Formula & Space group & System & experimental value & Method & Remark & Result \\
\hline
Pd2Al & Pnma & molybdenum replacing palladium (Mo_Pd) (site 2 of 2), 6.25% Mo & - & r2SCAN & - & density of states within about 0.4 eV of the Fermi energy 0.410 states/eV per atom \\
ScV2Ga4(101) & I4/mmm & 12.0 Å film & - & PBEsol & - & electron work function 4.71 eV \\
TiCu2Sb & P4/mmm & arsenic replacing antimony (As_Sb), 1 in 8 & - & vdW-DF3-opt1 & - & density of states within about 0.4 eV of the Fermi energy 0.489 states/eV per atom \\
BaPd2Au(11-20) & R-3m & 4.6 Å film & - & r2SCAN & - & electron work function 3.79 eV \\
rock-salt MgSe & Fm-3m & phosphorus replacing magnesium (P_Mg), 1 in 16 & undoped MgSe (zincblende, F-43m): band gap = 4.0 eV & evGW@r2SCAN & doubtful & calculated largest energy gap near the Fermi level 1.490 eV \\
rhombohedral perovskite LaGaO3 & - & cadmium replacing gallium (Cd_Ga), 1 in 6 & - & r2SCAN & - & substitution energy 4.70 eV \\
LuOBr & R-3m & sheet, 1 layer & - & HSE06+D3 & - & cleaving energy 0.18 J m⁻² \\
NaLi4NBr2 & R-3m & (11-20) surface, 5.7 Å film & - & r2SCAN+D3(BJ)-ATM & - & E_surf 0.42 J m⁻² \\
Ca2HgBr6 & C2/m & free-standing 2D crystal, 3 layers & - & LDA & - & ionization potential (IP) 7.47 eV \\
Y2SbTe(11-20) & R-3m & 4.3 Å film & - & PBEsol & - & density of states within about 0.2 eV of the Fermi energy 0.704 states/eV per atom \\
BaSrCoVO6 & F-43m & - & - & PET-OMat-S (machine-learned potential) & - & elastic Debye temperature θ_D 545.7 K \\
HfZr2(10-10) & P6/mmm & 4.3 Å film & - & PBEsol & - & density of states within about 0.2 eV of the Fermi energy 1.795 states/eV per atom \\
Mg2Pd3Sn3 & P63/mcm & - & - & BEEF-vdW & - & density of states within about 0.4 eV of the Fermi energy 0.348 states/eV per atom \\
Cd8S4SeTe3 & P1 & neutral S vacancy (site 1 of 4), 32-atom cell, from the pure elements & - & PET-OMat-S+D3(BJ) (machine-learned potential) & - & defect formation enthalpy ΔH_f 2.74 eV \\
Cu2SiSe3 & Cmc21 & Ga substituting for Si, 1 in 6 & - & LDA & - & calculated largest energy gap near the Fermi level 0.422 eV; calculated gap between the highest occupied and lowest unoccupied levels 0.000 eV \\
CuMoO4-III & - & vanadium replacing copper, 1 in 4 & - & HSE06 & not the ground state & cell spin magnetic moment 2 μB; largest on-site spin moment 0.771 μB \\